Q: What does DFT (PBEsol) give for Ba4SbTe2I [Cmme, orthorhombic] (remark: doubtful: it relaxed to a cell whose proportions differ from the given one's by over 8%)?
A: The formation energy from the elements is -1.62 eV atom⁻¹.